First-principles data

MoO₂Br₂* → MoO₂Br* + Br* on Mo(111) by r²SCAN+rVV10//rev-vdW-DF2 (remark: the same calculation in rev-vdW-DF2 missed its lab check; the barrier may be too low, as DFT didn't follow the whole path; it probably has a faster way to split) => intrinsic activation energy of the surface step, from the adsorbed reactant 0.08 eV, E_a,app (from the gas-phase reactant) -7.07 eV